Computed values

r2SCAN meta-GGA run on hexagonal MnPtAl (space group P6_3/mmc), neutral Mn monovacancy, Mn-rich finished: formation enthalpy = 1.48 eV